U3Rb3GeSe8 in R-3m, #166 was studied in r2SCAN+rVV10, where its formation energy from the elements equals -1.40 eV per atom. LiUTiSe4 in Imma was studied in r2SCAN, where its formation energy from the elements equals -1.47 eV per atom. ZrVB4 in P6/mmm was studied in r2SCAN, where its formation energy from the elements equals -0.87 eV per atom. FeZn3 in Pm-3m was studied in r2SCAN, where its formation energy from the elements equals -0.02 eV per atom. Ga2Ca8Ge in C2/m, #12 was studied in r2SCAN, where its formation energy from the elements equals -0.39 eV per atom. Zr4AuC3 in P63/mmc was studied in r2SCAN, where its formation energy from the elements equals -0.91 eV per atom. Within r2SCAN, ZrTi3C2Se2 in P3m1 is found to have a formation energy from the elements of -1.24 eV per atom. Within r2SCAN, ScY3C2Se2 in P3m1, #156 is found to have a formation energy from the elements of -1.37 eV per atom.